crystal; space group; case; theory; remark; result
In2GaP2Sb; I-4m2; (100) surface, 8.4 Å film; r2SCAN; -; ionization energy 4.71 eV
InAuMg; P-62m, no. 189; neutral vacancy on the Au sublattice (VAu) (next to 3 In and 6 Mg), 27-atom host supercell; r2SCAN; -; "average outward relaxation of the first-neighbor shell around the defect -0.006 angstrom; largest host-atom relaxation distance 0.299 angstrom"
ZrSc2O; P63/mmc, no. 194; -; HSE06; -; density of states N(E) averaged over approximately EF ± 0.2 eV 0.612 states/eV per atom
Zn2In2S5; R3m; Ag substituting for Zn (site 1 of 2), 1 in 8; r2SCAN+D3(BJ); doubtful: the moment doesn't fit the electron count, so bands are partly filled on this k-mesh; "net μ_spin per cell 0.555 Bohr magnetons; largest atomic spin magnetic moment 0.173 Bohr magnetons"
Pd2LaMg10; P-1, no. 2; -; PBEsol; doubtful: it relaxed to a cell whose proportions differ from the given one's by over 8%; density of states N(E) averaged over approximately EF ± 0.4 eV 0.519 states/eV per atom
NaICl2(10-10) surface; P63/mmc, no. 194; 11.4-Å-thick slab; HSE06; -; "⟨dNN⟩ 2.617 angstrom; extent of the slab's atomic coordinates along the surface normal 10.23 angstrom; min. internuclear distance 2.551 angstrom"
Pb2CsCl5(100) surface; Immm, no. 71; 4.3-Å-thick slab; PBEsol; -; γ_surf 0.13 J/m^2
AlGa2N2As(100) surface; Imm2, no. 44; 5.1-Å-thick slab; r2SCAN; -; "⟨dNN⟩ 1.990 angstrom; extent of the slab's atomic coordinates along the surface normal 4.530 angstrom; min. internuclear distance 1.871 angstrom"
rutile-type iridium dioxide(101) surface; -; 12.9-Å-thick slab; EV93; -; density of states N(E) averaged over approximately EF ± 0.2 eV 0.537 states/eV per atom
Co3V; Pm-3m, no. 221; Rh-for-Co substitution (Rh_Co), 1 out of 24; HSE06; -; energy of substitution -0.90 eV
half-Heusler RhHfAs; -; -; r2SCAN; -; bulk modulus B 168 GPa
Al3YO6; -; (100) surface slab, around 10 Å in thickness, indices relative to the ordered structure's axes, outermost Al exchanged for Sc; r2SCAN; -; theoretical minimum direct band gap 1.653 eV
CaBa2SeO6; Fm-3m, no. 225; La-for-Ca substitution (LaCa), 1 out of 4; r2SCAN; -; "theoretical largest gap near EF 1.929 eV; theoretical highest occupied to lowest unoccupied eigenvalue gap 0.000 eV"
ZnRh3La2; R-3m, no. 166; neutral La-on-Rh antisite defect (LaRh), vs. pure elements, 24 atoms/cell; PBEsol; -; E_f 2.83 eV
ZrWMoN2; Cc; (010) surface, 10.4 Å film; HSE06; -; E_vac − EF 3.17 eV
CuSr2(100) surface; I4/mmm, no. 139; 9.5-Å-thick slab; mBEEF; -; E_vac − EF 2.99 eV